Crystal, Space group, Theory, POP share of the total hole scattering rate at 300 K (pure crystal) [%], "p-type power factor anisotropy at 300 K (AMSET, best-axis peak over worst-axis value at the same doping)", Peak thermoelectric power factor (PF) for holes along the most favorable axis calculated with AMSET at 300 K [μW/(cm K²)], p-type conductivity at p = 10¹⁹ cm⁻³ and 300 K (AMSET) [S/cm], Hole mobility at p = 10¹⁹ cm⁻³ and 300 K (AMSET) [cm2/V·s]
rock salt PbTe, "Fm-3m, No. 225", "AMSET without the carriers' screening of phonons (r²SCAN's bands fitted to HSE06's, with spin-orbit coupling)", 96, 1.0, 45.3, 921, 575